Simulation summary

According to r2SCAN + spin-orbit coupling, C₁₀H₁₀N₂O₃ (P-1) has a r2SCAN gap with the coupling of 2.40 eV.